Calculated properties

According to RPBE//r2SCAN+rVV10, the reaction Al* + 3 F* + NH3(g) → Al vacancy + AlF3(NH3)(g) at a top Al atom (originally bonded to 5 F) on 5-coordinate surface site on α-AlF3(01-12) (1.92 nm² surface cell) (remark: not checked against measurements) has a total reaction energy per atom removed of 1.74 eV.

At the HSE06-D3(BJ)//r2SCAN+rVV10 level, the reaction Hf* + 4 F* + 2 SiCl4(g) → Hf vacancy + HfF2Cl2(g) + 2 SiFCl3(g) at a top Hf atom (originally bonded to 6 F) on HfF4(100) (1.52 nm² cell) (remark: r2SCAN+rVV10 missed its lab check on which materials etch) shows a total reaction energy per atom removed of 2.61 eV.

According to r2SCAN+rVV10, the reaction Al* + 3 F* + CH3COOH(g) → Al vacancy + AlF2(CH3COO)(g) + HF(g) at a top Al atom (originally bonded to 3 O and 3 F) on F-terminated α-Al2O3(0001) (15.3 F/nm²) (1.37 nm² surface cell) (remark: this method missed its lab check on which materials etch) has a total reaction energy per atom removed of 4.36 eV.